crystal & symmetry & system & method & result \\
\hline
Mn2N & Pnnm & - & PBEsol+DMFT & largest lasting moment of a d shell in the paramagnet 1.764 μB; largest instantaneous moment of a d shell 2.600 μB; mass enhancement of the quasiparticles 4.113 \\
Cd$_{4}$CoCu$_{3}$ & P4/mmm & - & PBEsol+DMFT & largest lasting moment of a d shell in the paramagnet 0.756 μB; largest instantaneous moment of a d shell 1.447 μB; mass enhancement of the quasiparticles 1.913 \\
Cu$_{2}$AuGaS$_{4}$ & I$\bar{4}$2m & - & PBEsol+DMFT & largest lasting moment of a d shell in the paramagnet 0.020 μB; largest instantaneous moment of a d shell 0.419 μB; mass enhancement of the quasiparticles 1.007 \\
titanium disulfide & P6$_{3}$/mmc & - & PBEsol+DMFT & largest lasting moment of a d shell in the paramagnet 0.043 μB; largest instantaneous moment of a d shell 1.453 μB; mass enhancement of the quasiparticles 1.060 \\
CrFeGe$_{2}$ & Fm$\bar{3}$m & - & PBEsol+DMFT & largest lasting moment of a d shell in the paramagnet 1.430 μB; largest instantaneous moment of a d shell 2.349 μB; mass enhancement of the quasiparticles 2.186 \\
CrNi$_{4}$ & I4/m & - & PBEsol+DMFT & largest lasting moment of a d shell in the paramagnet 0.895 μB; largest instantaneous moment of a d shell 2.315 μB; mass enhancement of the quasiparticles 1.776 \\
CoPb2 & I4/mcm & - & PBEsol+DMFT & largest lasting moment of a d shell in the paramagnet 0.466 μB; largest instantaneous moment of a d shell 1.481 μB; mass enhancement of the quasiparticles 1.700 \\
BaMg$_{2}$Co & Cmcm & - & PBEsol+DMFT & largest lasting moment of a d shell in the paramagnet 0.468 μB; largest instantaneous moment of a d shell 1.307 μB; mass enhancement of the quasiparticles 1.612 \\
LaWFe & Imma & - & PBEsol+DMFT & largest lasting moment of a d shell in the paramagnet 0.656 μB; largest instantaneous moment of a d shell 1.958 μB; mass enhancement of the quasiparticles 1.481 \\
Co2AsTe2 & - & sheet, two layers, turned 180°, Te over Te & PBEsol+DMFT & largest lasting moment of a d shell in the paramagnet 0.094 μB; largest instantaneous moment of a d shell 1.347 μB; mass enhancement of the quasiparticles 1.263 \\
Fe3CoAl2In2 & P4mm & 2 + 2 superlattice & PBEsol+DMFT & largest lasting moment of a d shell in the paramagnet 1.880 μB; largest instantaneous moment of a d shell 2.297 μB; mass enhancement of the quasiparticles 3.618 \\
rutile vanadium dioxide & - & - & PBEsol+DMFT & largest lasting moment of a d shell in the paramagnet 0.637 μB; largest instantaneous moment of a d shell 1.573 μB; mass enhancement of the quasiparticles 1.984 \\
molybdenum monoboride & I4$_{1}$/amd & - & PBEsol+DMFT & largest lasting moment of a d shell in the paramagnet 0.000 μB; largest instantaneous moment of a d shell 1.716 μB; mass enhancement of the quasiparticles 1.081 \\
Cu2Ni2InSb & P-4m2 & 2 + 2 superlattice & PBEsol+DMFT & largest lasting moment of a d shell in the paramagnet 0.151 μB; largest instantaneous moment of a d shell 0.991 μB; mass enhancement of the quasiparticles 1.458 \\
MoP & P-6m2 & - & PBEsol+DMFT & largest lasting moment of a d shell in the paramagnet 0.074 μB; largest instantaneous moment of a d shell 1.716 μB; mass enhancement of the quasiparticles 1.091 \\
KFeO$_{3}$ & Pm$\bar{3}$m & - & PBEsol+DMFT & largest lasting moment of a d shell in the paramagnet 2.960 μB; largest instantaneous moment of a d shell 3.232 μB \\
CoRuNiAl & P4/nmm & 1 + 1 superlattice & PBEsol+DMFT & largest lasting moment of a d shell in the paramagnet 0.542 μB; largest instantaneous moment of a d shell 1.502 μB; mass enhancement of the quasiparticles 1.749 \\
BaSrCuO3 & Pmmn & 2 + 2 superlattice & PBEsol+DMFT & largest lasting moment of a d shell in the paramagnet 0.286 μB; largest instantaneous moment of a d shell 0.901 μB; mass enhancement of the quasiparticles 1.649 \\
RhNi3 & I4/mmm & - & PBEsol+DMFT & largest lasting moment of a d shell in the paramagnet 0.255 μB; largest instantaneous moment of a d shell 1.233 μB; mass enhancement of the quasiparticles 1.778 \\
ordered Hf$_{2}$Zr$_{0.5}$Ti$_{0.5}$N & Cmmm & 1 + 1 superlattice & PBEsol+DMFT & largest lasting moment of a d shell in the paramagnet 0.169 μB; largest instantaneous moment of a d shell 1.592 μB; mass enhancement of the quasiparticles 1.083 \\
Co2Al2Ga & P-3m1 & - & PBEsol+DMFT & largest lasting moment of a d shell in the paramagnet 0.187 μB; largest instantaneous moment of a d shell 1.355 μB; mass enhancement of the quasiparticles 1.353 \\
Rh$_{3}$Ir & I4/mmm & - & PBEsol+DMFT & largest lasting moment of a d shell in the paramagnet 0.128 μB; largest instantaneous moment of a d shell 1.311 μB; mass enhancement of the quasiparticles 1.162 \\
triiron aluminide & Pm$\bar{3}$n & - & PBEsol+DMFT & largest lasting moment of a d shell in the paramagnet 1.384 μB; largest instantaneous moment of a d shell 2.145 μB; mass enhancement of the quasiparticles 3.243 \\
ordered TiCoNiGa$_{0.5}$Al$_{0.5}$ & P$\bar{4}$m2 & - & PBEsol+DMFT & largest lasting moment of a d shell in the paramagnet 0.386 μB; largest instantaneous moment of a d shell 1.590 μB; mass enhancement of the quasiparticles 1.520 \\
RhCo$_{4}$ & I4/m & - & PBEsol+DMFT & largest lasting moment of a d shell in the paramagnet 0.693 μB; largest instantaneous moment of a d shell 1.622 μB; mass enhancement of the quasiparticles 2.066 \\
rutile ruthenium(IV) oxide & - & - & PBEsol+DMFT & largest lasting moment of a d shell in the paramagnet 0.678 μB; largest instantaneous moment of a d shell 1.669 μB; mass enhancement of the quasiparticles 1.692 \\
Co$_{4}$PdPtNi$_{6}$ & P3m1 & 1 + 1 superlattice & PBEsol+DMFT & largest lasting moment of a d shell in the paramagnet 1.337 μB; largest instantaneous moment of a d shell 1.796 μB; mass enhancement of the quasiparticles 2.836 \\
TaTiCo$_{2}$ & Pmmm & 3 + 3 superlattice & PBEsol+DMFT & largest lasting moment of a d shell in the paramagnet 0.513 μB; largest instantaneous moment of a d shell 1.619 μB; mass enhancement of the quasiparticles 1.619 \\
CoNiPt2 & Pmmm & 3 + 3 superlattice & PBEsol+DMFT & largest lasting moment of a d shell in the paramagnet 1.264 μB; largest instantaneous moment of a d shell 1.797 μB; mass enhancement of the quasiparticles 2.339 \\
CaFe$_{2}$Ni$_{3}$ & P6/mmm & - & PBEsol+DMFT & largest lasting moment of a d shell in the paramagnet 2.402 μB; largest instantaneous moment of a d shell 2.627 μB \\
Zr$_{8}$Rh$_{2}$FeNi & P42$_{1}$2 & 2 + 2 superlattice & PBEsol+DMFT & largest lasting moment of a d shell in the paramagnet 0.324 μB; largest instantaneous moment of a d shell 1.800 μB; mass enhancement of the quasiparticles 1.071 \\
MnFeNi4GaSi & P4/mmm & 1 + 1 superlattice & PBEsol+DMFT & largest lasting moment of a d shell in the paramagnet 3.350 μB; largest instantaneous moment of a d shell 3.534 μB \\